Computed values

crystal  symmetry  case  theory  remark  result
VNb  No. 25  -  PET-OMat-S (machine-learned potential)  without LO-TO splitting  highest phonon wavenumber at q = 0 (without LO–TO splitting) 242 cm⁻¹
LuCoAl2  No. 63  -  DFT (r2SCAN)  -  bulk modulus B 105 GPa
CdAg3  C2/m  -  SOGGA  -  DOS within ~0.2 eV of EF 0.247 states/eV per atom; avg. Fermi velocity vF 12.59 10⁵ m/s; relative energy vs. the Pm-3m polymorph 9.04 meV/atom
C10H14FeN4O12  No. 2  pressure: 4 GPa  TASK  -  largest atomic spin magnetic moment 3.894 Bohr magnetons
Nb3W2Mo3  No. 71  -1% (001) biaxial strain  DFT (PBEsol)  -  volume per atom 16.0 Å³ per atom
NaGaSb  No. 12  -  DFT (r2SCAN)  -  volume per atom 28.1 Å³ per atom
palmierite-type Ba3Nb2O8  -  pressure: 4.5 GPa  DFT (PBEsol)  -  theoretical direct gap Eg,dir 4.875 eV
Ag12Sn3Au  No. 42  -  PET-MAD-S 1.6 (machine-learned potential)  -  volume per atom 18.5 Å³ per atom